DFT results

Task: estimate the r²SCAN+rVV10 result for the etch step (*Si)2SiBr2 + HBr(g) → (*Si)SiBr3 + *SiH (HBr breaking the Si-Si back bond; once the site has reacted with 1 HBr) on dimer-reconstructed Si(100)-(2×1) surface with each dimer atom capped by one Br (in-plane supercell area: 1.18 nm2) (remark: this method missed its lab check on barriers; a lower path may exist; includes the strain of a crowded layer).
Answer: activation energy from the adsorbed state 1.87 eV, ETS relative to the separated reactants 1.63 eV, reverse barrier 1.87 eV and max_(i<j) (Ej − Ei) along the reaction path 1.87 eV

Q: What does r²SCAN+rVV10 give for the etch step (*O)3Si(NH2) + HF(g) → (*O)2SiF(NH2) + *OH (HF breaking the Si-O back bond) on α-cristobalite SiO2(101) at a single-silanol coverage of 4.9 groups/nm² (lateral cell size: 1.63 nm²) (remark: this method missed its lab check on barriers; a higher saddle may lie on the way)?
A: The activation energy from the adsorbed state is 1.47 eV, the ETS (relative to separated reactants) is 0.60 eV and the reverse barrier is 0.44 eV.